[LDA] (101)-oriented PtAl₄Ge surface (P4/mmm, #123), thickness t = 3.4 Å: density of states within about 0.2 eV of the Fermi level = 0.289 states/eV per atom